compound	symmetry	case	functional	result
Hf2IrAg	P4/mmm	-	DFT-HSE06	lowest q = 0 optical phonon frequency ν_opt (minus sign if imaginary) -61.64 cm⁻¹
hcp Ir	P63/mmc	+3.6% biaxial strain in the (11-20) plane, other dimensions held	DFT-HSE06	lowest q = 0 optical phonon frequency ν_opt (minus sign if imaginary) 98.97 cm⁻¹
tetragonal Nb2FeNiSn2	I-42d	-	DFT-PBEsol	lowest q = 0 optical phonon frequency ν_opt (minus sign if imaginary) 96.00 cm⁻¹
NbAuPd	Cmme	-	DFT-r2SCAN	lowest q = 0 optical phonon frequency ν_opt (minus sign if imaginary) 51.03 cm⁻¹
rhombohedral Ti2V3Mn	R-3m	-	DFT-PBEsol	lowest q = 0 optical phonon frequency ν_opt (minus sign if imaginary) 169.2 cm⁻¹
triclinic TlHPbF6	P1	-	DFT-PBEsol	lowest q = 0 optical phonon frequency ν_opt (minus sign if imaginary) 21.69 cm⁻¹; relative permittivity εr (electronic contribution, averaged over directions) 3.220; direction-averaged n(0) 1.794
trigonal BaHfP2O8	P-3m1	+1.5% biaxial strain in the (0001) plane, other dimensions held	DFT-r2SCAN	lowest q = 0 optical phonon frequency ν_opt (minus sign if imaginary) 33.61 cm⁻¹; relative permittivity εr (electronic contribution, averaged over directions) 2.832; direction-averaged n(0) 1.683; linear birefringence (e-ray index minus o-ray index) -0.014
tetragonal SrFeIrP2	I-4m2	-	DFT-r2SCAN	lowest q = 0 optical phonon frequency ν_opt (minus sign if imaginary) 94.71 cm⁻¹
tetragonal CsZnTlCl4	I4mm	-	DFT-HSE06	lowest q = 0 optical phonon frequency ν_opt (minus sign if imaginary) -34.79 cm⁻¹
tetragonal Ti4HfRu	P4/mmm	-	DFT-PBEsol	lowest q = 0 optical phonon frequency ν_opt (minus sign if imaginary) 76.44 cm⁻¹; phonon-limited basal-plane resistivity at room temperature 31.23 μΩ cm; phonon-limited resistivity along the c axis at room temperature 84.21 μΩ cm; dimensionless electron–phonon coupling λel-ph 0.682; mean free path of electrons at room temperature 2.624 nm
tetragonal Pd4Se	P-421c	+2.4% uniaxial strain along [001]	DFT-PBEsol	lowest q = 0 optical phonon frequency ν_opt (minus sign if imaginary) 69.06 cm⁻¹
B2 NiAl	-	+1.5% shear strain between [110] and [001]	EAM (force field)	lowest q = 0 optical phonon frequency ν_opt (minus sign if imaginary) 314.0 cm⁻¹
orthorhombic BaAu2SiSe4	I222	-	PET-MAD-S 1.6 (machine-learned potential)	lowest q = 0 optical phonon frequency ν_opt (minus sign if imaginary) 28.79 cm⁻¹; lattice thermal conductivity at room temperature, averaged over x, y and z 0.920 W/(m·K); lattice thermal conductivity (κxx + κyy + κzz)/3 at room temperature with one isotope per element 0.932 W/(m·K)
BaMg3La2	P4/mmm	-4.5% uniaxial strain along [110], other dimensions held	DFT-r2SCAN	lowest q = 0 optical phonon frequency ν_opt (minus sign if imaginary) 57.40 cm⁻¹
rhombohedral IrNiSn4	R-3m	-	DFT-HSE06	lowest q = 0 optical phonon frequency ν_opt (minus sign if imaginary) 65.38 cm⁻¹
tetragonal CaZr2Ir2	I4/mmm	+3% biaxial strain in the (001) plane	DFT-PBEsol	lowest q = 0 optical phonon frequency ν_opt (minus sign if imaginary) 96.23 cm⁻¹